r2SCAN predicts that Ag2TeS in P21 has an average Bader charge of Ag of 0.25 e, an average Bader charge of Te of 0.14 e and an average Bader charge of S of -0.64 e. HSE06 gives Ho2MgSe4 (holmium magnesium selenide) in Fd-3m, cubic (remark: 4f levels left out) a calculated energy gap of 2.14 eV. r2SCAN gives the Sr-Mn-In compound SrMnIn4 in Cmcm, orthorhombic a magnetic moment on the manganese atom of 3.94 Bohr magnetons. r2SCAN predicts that the Ba-Pd-In compound BaPdIn5 in P4/mmm, tetragonal has an optical absorption per unit volume of a small spherical particle in water between 400 and 700 nm of 17 μm²/μm³ and an optical absorption per unit volume of a small spherical particle in water between 700 and 1350 nm of 3.0 μm²/μm³.